DFT results

r2SCAN+rVV10 run on Cu2GeS3 [Imm2], Au substituting for Ge, 1 in 5 finished: density of states within about 0.4 eV of the Fermi energy = 0.316 states/eV per atom
mTASK run on rhombohedral Ti8C5 [No. 166], titanium-site zirconium (ZrTi) (4-fold site), 3.12% Zr finished: density of states within about 0.4 eV of the Fermi energy = 0.415 states/eV per atom
DFT (r2SCAN) run on monoclinic Cu2Na2RbCsP2 [No. 6] finished: B0 = 21 GPa
DFT-PBEsol run on monoclinic Ni2Co2Ru3(0 1 0) surface [No. 8], 3.9 Å film finished: mean nearest-neighbour (NN) spacing = 2.378 Å, film thickness t from the outermost nuclear positions = 2.396 Å, shortest interatomic distance = 2.256 Å
PET-OMat-S (machine-learned potential) run on orthorhombic Ru3IrDy2Si4 [No. 21] finished: Hill-averaged shear modulus GH = 86.56 GPa, VRH Young's modulus = 220.1 GPa, maximum phonon frequency at Γ (simulation cell) = 415.3 cm-1, isotropic Poisson ratio (VRH) = 0.272, isotropic aggregate VP = 5.447 km s⁻¹, transverse wave speed cT in a polycrystalline solid = 3.051 km s⁻¹
PET-OMat-S (machine-learned potential) run on rhombohedral MnAgSe2 [No. 160] (remark: not the ground state) finished: mean atomic volume = 22.1 Å³/atom
mBEEF run on monoclinic zinc oxalate (ZnC2O4) [No. 14], zinc-site gallium (GaZn), 1 in 6 finished: cell spin magnetic moment = 1 μB, maximum atom-resolved spin moment = 0.090 μB
DFT (LDA) run on WIr8 [I4/mmm], (001) surface, 7.7 Å film finished: work function Φ = 5.15 eV
hybrid DFT (HSE06) run on monoclinic Al2Ga2NP3(0 1 0) surface [No. 8], 7.3 Å film finished: calculated minimum vertical band gap = 2.460 eV
SevenNet-0 (machine-learned potential) run on Ba2MgAu6Si [R-3m], (11-20) surface, 10.1 Å film finished: E_surf = 0.52 J/m2
DFT (LDA) run on orthorhombic Pb4CaS5(1 0 0) surface [No. 71], 8.3 Å film finished: EA = 3.23 eV
DFT (r2SCAN) run on cubic Pt2YMg [No. 225] finished: density of states within about 0.4 eV of the Fermi energy = 0.420 states/eV per atom
PBEsol+DMFT run on cubic perovskite potassium iron trifluoride finished: largest local d moment surviving at long times in the paramagnet = 3.912 μB, largest instantaneous d-shell moment m_inst = 3.922 μB
vdW-DF-C09 run on InAlP2 [Cm] (remark: doubtful: it includes the strain energy of another functional's geometry) finished: ΔEf = -0.37 eV atom⁻¹
PBEsol+DMFT run on trigonal PbFe2Sr3O9 [No. 164] finished: largest local d moment surviving at long times in the paramagnet = 3.762 μB, largest instantaneous d-shell moment m_inst = 3.922 μB
HISS run on monoclinic In2Ag2GeO6(0 1 0) surface [No. 12], 9.5 Å film (remark: doubtful: it includes the strain energy of another functional's geometry) finished: E_surf = 1.10 J/m2
r2SCAN+rVV10 run on Ti9VSi6 [P312], neutral O interstitial, 32-atom cell, from the pure elements finished: energy of formation = -5.91 eV
DFT-PBEsol run on orthorhombic PuNa3O4 [No. 69], neutral argon interstitial (Ar_i), 32-atom cell finished: maximum displacement of a host atom from its unrelaxed position = 0.662 Å
rev-vdW-DF2 run on tetragonal Ga3InNi4La2 [No. 115], neutral antisite gallium on the lanthanum sublattice (GaLa), 30-atom cell, from the pure elements (remark: doubtful: it includes the strain energy of another functional's geometry) finished: energy of formation = 2.91 eV
hybrid DFT (HSE06) run on tetragonal Co8Rh(1 0 0) surface [No. 139], 3.7 Å film finished: work function Φ = 4.11 eV
DFT-PBEsol run on monoclinic ordered In0.5Al0.5S(1 1 0) surface [No. 12], 5.1 Å film finished: mean nearest-neighbour (NN) spacing = 2.408 Å, film thickness t from the outermost nuclear positions = 4.108 Å, shortest interatomic distance = 2.245 Å
MS2 run on Nb6Mo5Al [C2/m], neutral Mo vacancy (site 3 of 3), 24-atom cell, from the pure elements (remark: doubtful: it includes the strain energy of another functional's geometry) finished: energy of formation = 2.87 eV
TM run on orthorhombic Zn7BeTe8 [No. 38] finished: calculated largest gap near EF = 1.735 eV, calculated HOMO-LUMO energy gap ΔEHL = 1.735 eV
MACE-MPA-0 (machine-learned potential) run on monoclinic V3Se4 [No. 12] finished: ΔEf = -0.72 eV atom⁻¹
DFT (r2SCAN) run on rock salt zirconium mononitride [No. 225], zirconium-site platinum (PtZr), 1 in 27 finished: unit-cell edge length a = 4.599 Å, ⟨d⟩ from the doped site to its 6 NNs = 2.473 Å, volumetric strain based on volume per atom = 0.844 %
hybrid DFT (HSE06) run on monoclinic Sn3Ba2O8 [No. 12] finished: median optical transition energy E_med = 10.75 eV
HSE12 run on rhombohedral ScYN2(10-10) surface [No. 166], 3.8 Å film finished: calculated bandgap energy = 2.58 eV
DFT-PBEsol run on rhombohedral MoZr2Ti2C5 [No. 160], zirconium-site scandium (ScZr) (site 1 of 2), 1 in 8 finished: density of states within about 0.4 eV of the Fermi energy = 0.256 states/eV per atom
DFT (r2SCAN) run on NdTeCl, thin (001)-oriented layer, about 8 Å thick, with S for the outermost Te finished: maximum atom-resolved spin moment = 2.834 μB
hybrid DFT (HSE06) run on Sc2PdCu2, (110) film, about 12 Å thick (on the ordered crystal's own axes), with Ni for the outermost Cu finished: calculated bandgap energy = 0.00 eV
DFT (r2SCAN) run on orthorhombic Ga3Cu4AgCa2 [No. 21], gallium-site cadmium (CdGa) (5-fold site), 1 in 9 finished: density of states within about 0.4 eV of the Fermi energy = 0.416 states/eV per atom
DD-r2SCANH run on rhombohedral SnAl2CdO6 [No. 146], neutral cadmium monovacancy (VCd), 40-atom cell finished: calculated largest gap near EF = 3.006 eV, calculated HOMO-LUMO energy gap ΔEHL = 0.783 eV, cell spin magnetic moment = 2 μB, maximum atom-resolved spin moment = 0.461 μB